| formula | space group | theory | remark | result |
|---|---|---|---|---|
| Tl5VO4 | Pmn21 | PBE+U | - | magnetization M 0.00 μB/atom |
| ZnSc2S2Se2 | Cmm2 | SevenNet-0+D3(BJ) (machine-learned potential) | without LO-TO splitting | maximum zone-center phonon frequency (no LO-TO splitting) 312 cm^-1 |
| monoclinic In1 Lu1 O8 Ta2 | P2 | DFT (LDA) | doubtful | hole effective mass (harmonic mean over directions) 1.454 mₑ |
| orthorhombic Na1 S1 Se1 Ti1 | Pmm2 | DFT (LDA) | - | mean atomic volume 24.7 A^3/atom |